1. CTe2 (Pa-3): LAK (remark: doubtful: it includes the strain energy of another functional's geometry) relative total energy (Ibam phase taken as zero) 665.8 meV atom⁻¹